Computed values

Task: estimate the r2SCAN+rVV10 result for a surface W atom (bonded to 10 W, and to Mo and Cl of the adsorbate; level with the adsorbate-free surface's top heavy atom; one of 2 alike) beside the adsorbed product of the step MoCl3* → MoCl2* + Cl* (earlier: MoCl5 dissociates at its bond to Cl, then the fragment gives Cl to the face) on pristine tungsten (110) substrate (coverage = 0.88/nm2) (remark: one Cl had left the Mo atom beforehand, which the equation doesn't show; the product may have lower forms).
Answer: shortest bond length W-W 2.69 Å, longest bond length W-W 3.24 Å, bond length W-Mo (to the adsorbate) 2.48 Å and bond length W-Cl (to the adsorbate) 2.61 Å

Task: estimate the r2SCAN+rVV10 result for the reaction MoHOBr2* + H2 → MoH2Br2(OH)* on Si(100)-(2×1), with one H on each dimer atom, carrying the product of MoO2Br2 → MoOBr2(H)* + O* (with what it took from the surface in brackets) (supercell area of 1.18 nm²).
Answer: length of the new H-O bond in the product 0.96 Å and length of the new Mo-H bond in the product 1.66 Å

Q: What does PBEsol on r2SCAN geometries give for vacancy-assisted Fe migration in TiSi2 (Fddd, no. 70) (on the Ti sublattice, in a pair with one Ti vacancy, cell setting with a < b < c)?
A: The magnetic moment of Fe (in the lowest state) is 0.0 μB.

Task: estimate the transition-state theory on r2SCAN+rVV10 result for (2,4-dimethylpentadienyl)(ethylcyclopentadienyl)ruthenium adsorbed on bare Ru(0001) (1.01 nm² cell) (remark: crowded by its periodic images; the adsorbed molecule has a nearly broken bond).
Answer: Arrhenius activation energy of molecular desorption (250 °C) 3.41 eV, log10 of the prefactor of molecular desorption in s⁻¹ (250 °C) 19.5, log10 of the rate constant of molecular desorption in s⁻¹ (150 °C) -21.1, log10 of the rate constant of molecular desorption in s⁻¹ (250 °C) -13.4, log10 of the rate constant of molecular desorption in s⁻¹ (350 °C) -8.1 and log10 of the rate constant of molecular desorption in s⁻¹ (450 °C) -4.3

Q: What does HSE06 on r2SCAN geometries give for a Ga atom (neighbours O at 1.81, 1.82, 1.83 and 1.88 Å; nearest metal Ga at 2.97 Å; 2.27 Å from the defect) at an O vacancy holding one H (charge 0; as H on metal; the missing O was bonded to 3 Ga; nearest metals Ga at 1.8 Å, Ga at 1.9 Å, Ga at 2.3 Å, Ga at 2.9 Å and Ga at 3.3 Å) in a-GaZnO (Ga:Zn = 5:1) (remark: not checked against measurements; a learned potential made the glass; this method's Ga and In couplings were 30 to 70% too small in two measured radicals; the isotropic part lacks core polarization; this form is never the stable one in HSE06)?
A: The isotropic ⁶⁹Ga hyperfine coupling is 105 MHz, the principal ⁶⁹Ga hyperfine value (smallest in size) is 101 MHz, the principal ⁶⁹Ga hyperfine value (middle in size) is 101 MHz and the principal ⁶⁹Ga hyperfine value (largest in size) is 113 MHz.

Q: What does DFT-r2SCAN give for interstitial H at the coincidence interface of B20 CoSi(001) with Ti(0001) (one solute per 1.15 nm² of interface, lattice-matched at 6:15 surface cells with a 0° twist, mismatch strain of 3.4% and -0.5% taken up by Ti) (remark: not checked against measurements; an idealized interface, with no sites tried inside the Ti; the partner has distorted; the host has moments that may be an artifact; the interface was relaxed in a higher electronic state; the conductor would break within itself first)?
A: The free-surface segregation energy from an interstitial site in bulk CoSi (negative if bound) (solute on the Ti fracture surface) is -2.13 eV.

Q: What does rev-vdW-DF2 with spin-orbit coupling give for a 3-layer stack of GaSe in AbbA CaaC AccA stacking (stacking sequence read from the bottom up, capital letters denote anions) (remark: not checked against measurements)?
A: The mean electrostatic potential at layer 2's atoms minus layer 1's (from the bottom) is 36.1 mV and the mean electrostatic potential at layer 3's atoms minus layer 2's (from the bottom) is -11.7 mV.

Task: estimate the RPBE//rev-vdW-DF2 result for the reaction Ir(acac)(CO)* → Ir(acac)* + CO* on Ir(211) (acac: acetylacetonate).
Answer: activation barrier from the adsorbed reactant 0.23 eV

Task: estimate the RPBE//rev-vdW-DF2 result for HN(CH3)2* → CH3NHCH2* + H* on Cu(111).
Answer: activation barrier from the adsorbed reactant 1.27 eV and energy of the transition state relative to the gas-phase reactant 1.21 eV

Q: What does r2SCAN+rVV10//rev-vdW-DF2 give for bond scission in adsorbed C2H4 to give 2 CH2* on the Al/Ni-terminated surface of NiAl(110) (remark: the same calculation in rev-vdW-DF2 missed its lab check)?
A: The activation barrier from the adsorbed reactant is 1.28 eV and the energy of the transition state relative to the gas-phase reactant is 0.63 eV.

Task: estimate the ωB97X-D3(BJ) result for the gas-phase reaction HCl + cyclo[NHSiH2NHSiH2] → NH2SiH2NHSiH2Cl (second reactant: a molecular model of a silazane ring of two Si; surface modeled: silicon nitride).
Answer: H-Cl distance (reacting bond in the first reactant) 1.28 Å and H-Cl Mayer bond order (reacting bond in the first reactant) 0.99

Task: estimate the PBEsol on rescaled r2SCAN geometries result for VSi2 (P6_222, no. 180) (remark: not checked against measurements).
Answer: bulk ballistic conductance per area at 300 K (along [11-20]) 0.430 ×10¹⁵ S/m²

Q: What does DFT-HSE06 give for Au on Ga's site in InGaZnO4 (P2/m) (with its cations ordered, in its lowest form at each charge) (remark: the supercell may bias an open shell's anisotropy; not checked against measurements)?
A: The lowest principal value of the elastic dipole (positive if it expands the crystal) (charge +1, Fermi level at the valence band top) is 6.0 eV, the middle principal value of the elastic dipole (positive if it expands the crystal) (charge +1, Fermi level at the valence band top) is 11.0 eV and the highest principal value of the elastic dipole (positive if it expands the crystal) (charge +1, Fermi level at the valence band top) is 13.3 eV.

Task: estimate the PBE0-D3(BJ) result for the gas-phase reaction Rh(iPr-amd)(chd) + NH3 → Rh(NH2)(chd) + HiPr-amd (chd: 1,3-cyclohexadiene, iPr-amd: N,N'-diisopropylacetamidinato) (remark: not checked against measurements).
Answer: reaction enthalpy at 298 K 105.9 kJ/mol and reaction entropy at 298 K and 1 bar 48 J/(mol K)

Task: estimate the DFT-r2SCAN result for fcc Al(111) under a thin melt-quenched Ta layer (layer of 29 atoms per nm², mean of 2 samples, 111 Å² surface cell) (remark: not checked against measurements; a learned potential made the layer; so thin a layer can crystallize, which makes the result depend on the cell).
Answer: fraction of reflected electrons that keep their in-plane wavevector 0.19 and fraction of electrons reflected into another band 0.12

Task: estimate the r2SCAN+rVV10 result for HfCl4 adsorbed on clean (111) surface of platinum (supercell area of 1.07 nm²) (remark: its electronic state is in doubt).
Answer: shortest distance from the molecule's Hf to the surface's Pt 2.53 Å, shortest distance from the molecule's Cl to the surface's Pt 2.42 Å, elongation of the molecule's most stretched Hf-Cl bond on adsorption 9 % and net Bader charge of the adsorbed molecule 0.16 e

Task: estimate the r2SCAN+rVV10 with HSE06 band edges result for Si substituting for S (Si_{S}) in wurtzite CdS.
Answer: transition level above valence band (0/-1) 1.51 eV and transition level below conduction band (0/-1) 0.72 eV

Q: What does scalar-relativistic r2SCAN give for the Be–S pair (neutral atoms, isolated) (positive sign corresponds to δ+ on S, lowest electronic state obtained)?
A: The dipole moment (0.7 Å apart) is 0.77 D, the dipole moment (0.8 Å apart) is 0.36 D, the dipole moment (0.9 Å apart) is -0.75 D, the dipole moment (1 Å apart) is -2.23 D, the dipole moment (1.1 Å apart) is -3.31 D and the dipole moment (1.2 Å apart) is -3.90 D.

Q: What does B2GP-PLYP-D3(BJ)//ωB97X-D3(BJ) give for gaseous Mo(PMe3)2 (name: bis(trimethylphosphine)molybdenum) (remark: not checked against measurements)?
A: The vertical ionization energy is 4.01 eV and the adiabatic ionization energy is 3.93 eV.

Q: What does optB88-vdW//rev-vdW-DF2 give for CH3C(O)O* → CH3CO* + O* on Rh(111) (remark: the same calculation in rev-vdW-DF2 missed its lab check)?
A: The activation barrier from the adsorbed reactant is 1.13 eV.

Task: estimate the binary-encounter-Bethe (BEB) theory on Hartree-Fock orbitals with an ωB97M-V threshold result for gaseous SiCl2(NiPr2) (name: dichloro(diisopropylamido)silicon) (remark: not checked against measurements).
Answer: peak total electron-impact ionization cross section 26.1 Å² and electron energy at the peak of the ionization cross section 74 eV

Q: What does PBEsol on r2SCAN geometries give for Zn substituting for Ti (Zn_{Ti}) in TiN (Fm-3m, no. 225) (remark: not checked against measurements)?
A: The solution energy (against bulk Zn and bulk Ti) is 4.24 eV.

Task: estimate the optB88-vdW//rev-vdW-DF2 result for the dissociation of adsorbed CpH into adsorbed Cp and H on Al/Sc-terminated Al3Sc(111) (remark: not checked against measurements).
Answer: reaction energy (each species adsorbed separately) -0.89 eV

Task: estimate the PBE0-D3(BJ)//ωB97X-D3(BJ) result for the gas-phase dissociative ionization e⁻ + SnMe3(tBu) → SnMe3⁺ + tBu + 2 e⁻ (remark: not checked against measurements).
Answer: thermochemical threshold energy at 0 K 8.71 eV

Q: What does r2SCAN+rVV10 give for Sr-Ti co-doped wurtzite GaN with 8.33% Sr and 8.33% Ti on the cation sites (unstressed, disorder represented by a single Ga40Sr4Ti4N48 quasirandom cell) (remark: this method missed its lab check)?
A: The optical permittivity perpendicular to c is 5.91 and the optical permittivity along c is 6.16.

Q: What does r2SCAN+rVV10 give for BCl3 on an unpassivated rutile SnO2(110) surface (molecular adsorption, coverage 0.78 nm⁻²) (remark: at best metastable, as a reacted form is lower in r2SCAN+rVV10)?
A: The deformation energy of the surface is 1.05 eV, the deformation energy of the adsorbate is 2.08 eV, the interaction energy of the deformed adsorbate and surface is -4.23 eV, the nonlocal dispersion term of the adsorption energy is -0.48 eV, the zero-point energy change on adsorption is 0.04 eV and the highest harmonic wavenumber of the adsorbate is 890 cm-1.

Task: estimate the DFT-r2SCAN result for β-Ga2O3 (C2/m) with Zr on 2.5% of the Ga sites (9.5×10²⁰ cm⁻³) (periodic array of neutral dopants, site beside 6 O, at the undoped r2SCAN lattice) (remark: not checked against measurements).
Answer: change from spin-orbit coupling in the Fermi level's depth in the band (undoped host with as many electrons in rigid bands) 0.000 eV

Q: What does HISS give for interstitial O near the a-SiO2/a-InGaZnO4 interface (2.9 Å into the amorphous InGaZnO4 from interface 2, bonded to 2 O + 1 Zn at charge +2, bonded to 1 In + 1 Si + 2 Zn at charge -2, Fermi level at the VBM of amorphous InGaZnO4, against O2 molecules) (remark: one site in one model; includes a wider rearrangement of the stack; not converged with the cell's size; an unsure charge correction; its depth differs with its charge; not checked against measurements)?
A: The formation energy (charge -2) is 5.61 eV.

Task: estimate the scalar-relativistic r2SCAN result for the H–W pair (neutral atoms, isolated) (energetically lowest electronic state obtained).
Answer: energy of the next electron configuration found above the lowest (0.07 Å apart) 0.98 eV, energy of the next electron configuration found above the lowest (0.1 Å apart) 0.98 eV, energy of the next electron configuration found above the lowest (0.125 Å apart) 1 eV, energy of the next electron configuration found above the lowest (0.4 Å apart) 0.85 eV, energy of the next electron configuration found above the lowest (0.45 Å apart) 0.58 eV and energy of the next electron configuration found above the lowest (0.5 Å apart) 0.44 eV

Q: What does B2GP-PLYP-D3(BJ)//ωB97X-D3(BJ) give for the gas-phase dissociative electron attachment e⁻ + NMe2Pr → CH3NCH2CH2CH3 + CH3⁻ (parent molecule: N,N-dimethylpropylamine) (remark: not checked against measurements)?
A: The thermochemical threshold energy at 0 K is 3.22 eV.

Task: estimate the B2GP-PLYP-D3(BJ)//ωB97X-D3(BJ) result for the gas-phase dissociative ionization e⁻ + Ti(NMe2)(OH) → Ti(OH)⁺ + NMe2 + 2 e⁻ (remark: not checked against measurements).
Answer: thermochemical threshold energy at 0 K 10.13 eV

Q: What does DFT (LDA) give for polar orthorhombic (Pca21) HfO2 with uncompensated vacancies on 3.12% of the O sites ((111) film at +2% biaxial strain, Hf32O62 cell) (remark: not checked against measurements)?
A: The calculated band gap (counting any defect levels) is 1.17 eV.